RPBE on r²SCAN+rVV10 geometries run on shorted metal/AlN/metal structure ((0001)-oriented wurtzite film, Ru(0001) electrodes), 8 cation planes thick, hcp Ru strained to fit the film, abrupt single-domain model, with 1/3 H added for each outermost cation at its top interface, polarized away from the top interface (remark: not checked against measurements; includes any change in the interface's reconstruction) finished: hydrogenation energy of the interface relative to the stoichiometric one, referenced to H2 at 0 K, uncorrected = 0.61 eV per H added
PBEsol on r²SCAN+rVV10 geometries run on Pca2_1 Hf0.5Zr0.5O2(111) ferroelectric capacitor with Rh(111) electrodes under short-circuit boundary conditions, 6 cation planes thick, ordered alloy, fcc Rh strained to fit the film, abrupt single-domain model, polarization counted from cubic fluorite, with 1/2 H added for each outermost cation at its top interface, polarized toward the top interface (remark: not checked against measurements; includes any change in the interface's reconstruction) finished: hydrogenation energy of the interface relative to the stoichiometric one, referenced to H2 at 0 K, uncorrected = -0.61 eV per H added
LDA on r²SCAN+rVV10 geometries run on a shorted capacitor of wurtzite Al0.67Sc0.33N (0001) between Ti-ended TiN(111) electrodes, 8 cation planes thick, ordered alloy with zigzag chains of the rarer cation, rock-salt TiN strained to fit the film, abrupt single-domain model, with 1/3 H added for each outermost cation at its top interface, polarized away from the top interface (remark: not checked against measurements; the electrode is strained by up to 5.6%; includes any change in the interface's reconstruction) finished: hydrogenation energy of the interface relative to the stoichiometric one, referenced to H2 at 0 K, uncorrected = -0.46 eV per H added